Mo(CH₂CHCHCH₂)₃(ads) → Mo(CH₂CHCHCH₂)₂(CH₂CHCCH₂)(ads) + H(ads) on Mo(110) at an O precoverage of 11.4 nm⁻² (in-plane cell area 1.75 nm²) was studied in r2SCAN+rVV10//rev-vdW-DF2 (remark: the same calculation in rev-vdW-DF2 missed its lab check on clean surfaces' barriers; the layer has a lower arrangement that the search missed; the barrier may be far too high, as the path may not begin at the reactant's lowest pose; the layer rearranges into a higher form than its reference, and a lower one may exist; the clean surface was searched harder than the layer; it binds differently on the clean surface), where its difference in gas-referenced transition-state energy between the covered and clean surfaces (covered − clean) equals 5.38 eV.